When an O atom (bonded to 1 Ga and 2 Zn; 2.40 Å from the defect) at an O vacancy (charge 0; the missing O was bonded to 1 In, 1 Ga and 1 Zn; nearest metals In at 2.3 Å, Zn at 2.3 Å, Ga at 2.6 Å, Ga at 2.6 Å and Zn at 3.2 Å) in amorphous In-Ga-Zn oxide (In:Ga:Zn = 1:4:1) is calculated with HSE06 on r2SCAN geometries (remark: such values missed their lab check; a learned potential made the glass; it may ionize in a larger cell; includes a lasting rearrangement of the glass), the quadrupole coupling C_Q of ¹⁷O is 4.86 MHz.

We ran r2SCAN ΔSCF on a Ga atom (with a share of the trapped electrons; neighbours O at 1.93, 1.98, 2.03 and 2.31 Å; nearest metal In at 2.86 Å; 1.43 Å from the defect) at an O vacancy (charge 0; the missing O was bonded to 1 In and 2 Ga; nearest metals Ga at 1.4 Å, In at 1.7 Å, Ga at 2.6 Å, Ga at 3.5 Å and Ga at 3.5 Å) in amorphous In-Ga mixed oxide with a molar In-to-Ga ratio of 1:5 (remark: not checked against measurements; a learned potential made the glass; includes a lasting rearrangement of the glass) and found that its core-level Ga 2p binding-energy shift (relative to its element's mean in the defect-free film) is -0.52 eV.

When an O atom (bonded to 2 Ga and 1 Zn; 2.91 Å from the defect) at an O vacancy holding two H (charge 0; as two H on metals; the missing O was bonded to 1 Ga and 3 Zn; nearest metals Zn at 1.7 Å, Zn at 2.0 Å, Ga at 2.3 Å, Zn at 2.9 Å and Ga at 3.2 Å) in amorphous phase of In-Ga-Zn-O with 1:3:2 cation stoichiometry is calculated with HSE06 on r2SCAN geometries (remark: such values missed their lab check; a learned potential made the glass; the sign means little, as η is near 1), the quadrupole coupling C_Q of ¹⁷O is -4.45 MHz.

We ran rev-vdW-DF2 on the band of the antisymmetric Si-C stretch of CH3 bonded to Si (mixed with the rock of CH3 bonded to Si; 2 modes per cell) at the reacting site after the step O-H* + SiMe3(NMe2) → O-SiMe3* + HNMe2 on AlN(10-10), with one OH on each top Al and one H on each top N (0.9 nm² cell) (remark: not checked against measurements; the product may have lower forms) and found that its infrared intensity (per cell, field normal to the surface) is 0.0 km/mol.